Simulation summary

Formula  Space group  Case  Method  Remark  Result
Bi3 Na1 O8  C2/m, no. 12  -  r2SCAN+rVV10  -  calculated minimum direct band gap 0.28 eV
Ag7 In1 N16 P8  P-4, no. 81  (102) slab  r2SCAN  may be polar  E_surf 1.1 J m-2